According to MVS, Mg₃IrCu (space group Cmcm, #63) has an electronic DOS in a window of about ±0.2 eV centered on the Fermi energy of 0.363 states/eV per atom. At the r2SCAN level, MnNi₅AlGa (space group Fmm2, #42) shows an electronic DOS in a window of about ±0.4 eV centered on the Fermi energy of 0.658 states/eV per atom, a spin polarisation in the vicinity of the Fermi level of -25.58 % and a largest atomic spin magnetic moment of 3.707 μ_B.